First-principles data

With MACE-MPA-0 (machine-learned potential), we obtain for a neutral interstitial Cu atom (Cu_i) in CaMgZn4As4 [P-1, triclinic] (vs. pure elements, 30 atoms/cell) an E_f of 0.83 eV.
Calculations on a neutral Mo antisite on the Ti site (Mo_Ti) (site 2 of 2) in Ti2Mo2C3 [R3m, rhombohedral] (vs. pure elements, 28 atoms/cell) with PBEsol yield an E_f of 0.90 eV.
Calculations on a neutral missing Te atom (V_Te) in PdPTe [Cm, monoclinic] (vs. pure elements, 24 atoms/cell) with LDA yield an E_f of 1.51 eV.
With PBEsol, we obtain for a neutral missing Te atom (V_Te) in BaTe2 [I4/mcm, tetragonal] (24-atom supercell, Ba-rich conditions) an E_f of -1.07 eV.
Calculations on a neutral missing O atom (Va_O) (next to 1 Nb and 2 V) in NbVO5 [Cm, monoclinic] (vs. pure elements, 28 atoms/cell) with r²SCAN yield an E_f of 2.36 eV.
Calculations on a neutral missing O atom (V_O) (next to 6 Mg) in ordered Mg0.75Zn0.25O [Pm-3m, cubic] (vs. pure elements, 32 atoms/cell) with r²SCAN (remark: doubtful: it includes the strain energy of another functional's geometry) yield an E_f of 7.49 eV.
Calculations on a neutral missing O atom (V_O) (next to 2 Ge and 1 Ti) in HfTi2GeO8 [Pmmm, orthorhombic] (vs. pure elements, 36 atoms/cell) with PBEsol yield an E_f of 4.13 eV.
With PBE, we obtain for a neutral F interstitial in Li2MgMn3O8 [R-3m] (28-atom cell, from the pure elements) an E_f of 0.52 eV.
Calculations on a neutral H interstitial in Ge2SiN4 [Cc] (28-atom cell, from the pure elements) with optB88-vdW (remark: doubtful: it includes the strain energy of another functional's geometry) yield an E_f of 2.29 eV.
Calculations on a neutral monovacancy (V_C) (site 2 of 2) in graphite (C) [P6_3/mmc, hexagonal] (vs. pure elements, 36 atoms/cell) with SCC-DFTB+LJ (tight binding) (remark: doubtful: it includes the strain energy of another functional's geometry) yield an E_f of 8.12 eV.
With PBE+D3(BJ), we obtain for a neutral In antisite on the As site (In_As) (site 1 of 3) in ordered InP0.25As0.75 [P3m1, trigonal] (vs. pure elements, 32 atoms/cell) (remark: doubtful: it includes the strain energy of another functional's geometry) an E_f of 1.79 eV.
With r2SCAN+rVV10, we obtain for a neutral Te antisite on the Sb site (Te_Sb) in a sheet of BiSbTe3 (vs. pure elements, 20 atoms/cell) (remark: doubtful: it includes the strain energy of another functional's geometry) an E_f of 1.14 eV.